DFT results

We ran r2SCAN on a dilute B impurity in NbTi2C2 (space group C2/c) and found that its heat of solution of B on C's site is -0.83 eV, its heat of solution of B on C's site at saturation is 0.95 eV and its change of volume by one atom of B on C's site is 2.0 Å³.